Zn at the coincidence interface of Ir(111) with Si-terminated 3C-SiC(111), substituting on the most compressed Ir site, one solute atom per 0.77 nm², matched at 4:3 surface cells, rotated by 30°, SiC strained by 1.9% and 1.9%
functional: r²SCAN
remark: not checked against measurements; an idealized interface, with no sites tried inside the SiC
solute binding energy relative to a substitutional site in bulk Ir, negative if bound: 0.01 eV

interfacial P in the Ir(111)/N-TaN(0001) coincidence interface (N-terminated TaN, WC structure type), most open Ir site substituted (one solute per 1.02 nm²), 16:13 commensurate cells, misorientation 13.9°, TaN strains 2.7% and 2.7%
functional: r²SCAN
remark: not checked against measurements; an idealized interface, with no sites tried inside the TaN
solute binding energy relative to a substitutional site in bulk Ir, negative if bound: -2.48 eV